formula	space group	system	theory	remark	⁹¹Zr hyperfine interaction tensor eigenvalue closest to zero [MHz]	intermediate-magnitude principal value of the ⁹¹Zr hyperfine tensor [MHz]	⁹¹Zr principal hyperfine coupling constant of largest magnitude [MHz]
HfZrO4	Pc	Ga on Hf's site next to Ta on Hf's site, polar orthorhombic phase, Hf and Zr in alternate (001) planes, charge -1, spin 1/2, about C1 symmetry, nucleus: Zr with 7 O at 2.08 to 2.29 Å, 3.39 Å from the atom with the most spin	HSE06	hardly checked against measurements for such a metal; the isotropic part is numerically unsure by about 3 MHz; the isotropic part lacks core polarization	-5.90	-7.50	-8.06